Calculated properties

Task: estimate the r2SCAN-L result for CeIr2 [Fd-3m].
Answer: Ce spin moment 0.00 μ_B

Experimentally, Tl4CdI6 (P4/mnc) has a band gap of 2.8 eV.
Q: What does HSE06 give for Tl4CdI6 [P4/mnc] (on the r2SCAN+rVV10 structure)?
A: The computed min. direct gap is 2.61 eV.